First-principles data

theta-Al2O3, Mg–F complex (Mg_Al–F_O), charge +1, spin 1/2, on the O site with 3 Al at a mean 1.83 Å and the Al site with 6 O at a mean 1.93 Å, about C1 symmetry, nucleus: Al with 4 O at 1.73 to 1.83 Å, 1.83 Å from the atom with the most spin
functional: PBEsol on HSE06 geometries
remark: HSE06, which gave the structure, may spread the hole too far
quadrupole coupling eQVzz/h of ²⁷Al: 8.28 MHz
net spin on the atom (in its Voronoi cell): -0.002 electrons

wurtzite AlN (space group #186), vacancy–Zr complex (Vac_N–Zr_Al), charge -1, spin 1/2, about Cs symmetry, nucleus: Al with 3 N at 1.92 to 1.95 Å, 2.85 Å from the atom with the most spin, mean of 2 alike
functional: r2SCAN on HSE06 geometries
quadrupole coupling eQVzz/h of ²⁷Al: -4.78 MHz
net spin on the atom (in its Voronoi cell): 0.145 electrons